Simulation summary

PBE+D3 run on Cd2STe (P3m1), -0.5% uniaxial strain along [11-20] finished: theoretical band gap = 0.00 eV
GW (G0W0 from LDA) run on TiSnS4 (P-3m1), on the lattice of ZrSnS4 finished: theoretical band gap = 1.17 eV